DFT results

We ran r²SCAN on CmTc2O8 (space group Fm-3m) and found that its μ_Cm is 6.46 Bohr magnetons and its magnetic moment at the Tc site is -0.12 Bohr magnetons.
We ran r²SCAN+rVV10 on barium iridium antimonide (Ba6IrSb2) (space group P21/c) and found that its magnetic moment at the Ir site is -0.04 Bohr magnetons.
We ran r²SCAN+U+rVV10 on rubidium strontium titanium chloride (RbSrTiCl6) (space group Cc) and found that its magnetic moment at the Ti site is 0.83 Bohr magnetons.
When C14H16N2NiO6 (space group P21/c) is calculated with r²SCAN+rVV10, the magnetic moment at the N site is 0.04 Bohr magnetons and the magnetic moment at the Ni site is 1.66 Bohr magnetons.
We ran r²SCAN on potassium sodium mercury fluoride (K3NaHg2F9) (space group P-3m1) and found that its magnetic moment at the Hg site is 0.18 Bohr magnetons.
We ran r²SCAN+rVV10 on barium manganese platinum antimonide (Ba2MnPt3Sb4) (space group P-4m2) and found that its magnetic moment at the Mn site is 4.12 Bohr magnetons.
We ran r²SCAN+rVV10 on potassium neptunium bromide (K3NpBr6) (space group P21/c) and found that its magnetic moment at the Np site is 3.76 Bohr magnetons.
We ran r²SCAN+rVV10 on strontium indium oxide (Sr3InO) (space group P63/mmc) and found that its magnetic moment at the In site is 0.29 Bohr magnetons.
When calcium manganese iron phosphide (CaMnFeP2) (space group I-4m2) is calculated with r²SCAN, the magnetic moment at the Mn site is 3.17 Bohr magnetons, the magnetic moment at the Fe site is -2.31 Bohr magnetons and the magnetic moment at the P site is -0.05 Bohr magnetons.
We ran r²SCAN+U on Pu2Br3F2 (space group C2/m) and found that its magnetic moment at the Pu site is 4.81 Bohr magnetons.
When scandium copper nitride (Sc3CuN) (space group Pm-3m) is calculated with r²SCAN, the magnetic moment at the Sc site is 0.14 Bohr magnetons, the magnetic moment at the Cu site is 0.10 Bohr magnetons and the magnetic moment at the N site is -0.03 Bohr magnetons.
We ran r²SCAN on rubidium sodium iridium oxide (Rb3Na2IrO6) (space group C2/m) and found that its magnetic moment at the Ir site is 0.79 Bohr magnetons.